When tetragonal TaPd₉Ga₂ (space group #139) (I4/mmm ordering, 67% unlike pairs) is calculated with HSEsol, the calculated E_gap is 0.00 eV. When tetragonal ZrNi₂Si₂ (space group #139) (-2% isotropic strain within the (100) plane) is calculated with rMS-RPBEl, the calculated E_gap is 0.00 eV. We ran DD-r2SCANH on cubic NaAg₃HfTe₄ (space group #215) and found that its calculated E_gap is 2.85 eV. We ran DFT (PBEsol) on tetragonal Mn₂Fe₃Co₅ (space group #123) (12 GPa) and found that its calculated E_gap is 0.00 eV. We ran DFT (PBEsol) on trigonal NiCu₁₀Al₃ (space group #156) (4 GPa) and found that its calculated E_gap is 0.00 eV. We ran LAK on monoclinic ordered Ga₀.₄Sc₀.₆N (space group #12) (+2% isotropic strain within the (010) plane) and found that its calculated E_gap is 1.74 eV. When Mo2SSe3 (space group P21/m) is calculated with r2SCAN+rVV10, the calculated E_gap is 0.98 eV. We ran vdW-DF3-opt1 on monoclinic C₂₀H₈N₂S₄ (space group #14) (2 GPa) and found that its calculated E_gap is 1.90 eV. When orthorhombic C₆H₂Cl₂N₂O (space group #19) is calculated with DFT-LDA, the calculated E_gap is 1.95 eV. When Ti4Al2CN (space group P-31m) is calculated with DFT (r2SCAN), the calculated E_gap is 0.00 eV. As measured, SiC (P63mc) has a band gap of 2.9 eV (6H, 298 K). When moissanite-6H (SiC) (initial symmetry P63mc) is calculated with QSGW, the calculated E_gap is 3.27 eV. When monoclinic C₁₀H₁₀Br₄N₂Pt (space group #12) (sheared by +3% between the [001] and [010] axes) is calculated with HSE06+D3, the calculated E_gap is 1.77 eV. Measurements on unstrained Nb2O5 (amorphous) find a band gap of 3.4 eV. We ran hybrid DFT (HSE06) on R-Nb₂O₅ (space group #12) (+1.2% [001] uniaxial strain) and found that its calculated E_gap is 3.92 eV. When orthorhombic LiCuAlGaSe₄ (space group #40) is calculated with hybrid DFT (HSE06), the calculated E_gap is 1.63 eV. When trigonal In₇GaSe₄S₄ (space group #156) is calculated with HSE06+D3, the calculated E_gap is 1.46 eV. We ran DFT (PBEsol) on tetragonal PdAu₆Ga (space group #139) and found that its calculated E_gap is 0.00 eV.